Simulation summary

- a free-standing (011) film of 2 cation layers cut from polar orthorhombic (Pmn21) HfO2, indexed on a 3.4 × 5.1 × 3.8 Å cell, bare, faces named by its polarization as cut: HSE06 on r2SCAN+rVV10 geometries (remark: not checked against measurements; the film left that phase as it relaxed, and what it became depends on the search; the k-mesh can miss a band edge) IP of the P+ surface 7.48 eV, ionisation potential at the negatively polarised face 7.48 eV, electron affinity χ of the positively poled surface 2.03 eV, electron affinity (negative polarization face) 2.03 eV, calculated bandgap energy (counting any surface states) 5.45 eV
- Pca2_1 ZrO$_{2}$ (101) slab in vacuum (8 cation layers), polar axis along c, N-for-O substitution on the positive face and H⁺ adsorption on the negative face, 1 of each per 37 Å² cell: HSE06 on r2SCAN+rVV10 geometries (remark: this method missed its lab check; sensitive to the arrangement of H; the k-mesh can miss a band edge) depth of the bulk valence band maximum below the vacuum level of the positive polar face 7.19 eV, ionization energy (IE) from the bulk VBM at the face with negative polarization charge 6.64 eV
- slab model of the orthorhombic Pbcn Hf$_{0.5}$Zr$_{0.5}$O$_{2}$ (100) surface (free-standing, 6 cation layers), indexed on a 4.9 × 5.7 × 5.2 Å cell, Hf and Zr in alternate planes, in-plane lattice relaxed, with areas as cut, bare: one-shot HSE06 on r2SCAN+rVV10 orbitals and geometries (remark: this method missed its lab check; the k-mesh can miss a band edge) IE from the bulk valence band edge (two-face mean) 8.89 eV